When SO3 (space group P21/c) (+1% biaxial strain in the (001) plane) is calculated with HSE06+D3(BJ), the calculated band gap E_g is 7.46 eV.